At the ωB97M(2) with measured sublimation enthalpies and rev-vdW-DF2's formation energy of the solid level, the reaction ScCp2Cl(g) + 2 SiH4(g) → ScSi(s) + 2 CpH(g) + SiH3Cl(g) + 3/2 H2(g) (remark: the same calculation in ωB97M-V missed its lab check) shows a heat of reaction at 298 K (ΔH) of 1.84 eV.

According to RPBE + transition-state theory with a kT/h prefactor, a vacant oxygen site near the boundary between (001)-oriented SnO and its amorphous Al2O3 overlayer (2.7 Å into the amorphous Al2O3 from interface 1, total charge 0, reaction: the O vacancy + H2 → 2 H on its cations) (remark: one path at one site in one model; not checked against measurements) has a log10 of the zero-point-energy-corrected forward reaction frequency in Hz (s⁻¹) at 125 °C of 5.5 and a log10 of the zero-point-energy-corrected forward reaction frequency in Hz (s⁻¹) at 400 °C of 8.8.

At the RPBE//rev-vdW-DF2 level, HCO on acac-precovered Rh(211) (1.7 acac/nm²) (1.78 nm² cell, acac: acetylacetonate) (remark: the same calculation in rev-vdW-DF2 missed its lab check on clean surfaces; the clean surface's cell may differ in width) shows a coverage-induced change in adsorption energy from the clean surface (positive if weaker) of -0.33 eV.

According to r2SCAN on r2SCAN+rVV10 geometries, one N2 molecule in Si40O70 model of amorphous SiOₓ with x = 1.75 (at one cell's bottleneck, in a ring of 8 Si and 8 O atoms, centred 2.34 Å from the nearest atom of the undisturbed glass, closest contact N to O 2.64 Å) (remark: not checked against measurements; the glass is a bond-switching model) has an energy barrier for permeation from the gas phase to the highest saddle point on the most favourable path through the glass of 0.53 eV and a diffusion barrier (highest point on the lowest-barrier path through the glass, relative to the lowest-energy site) of 0.63 eV.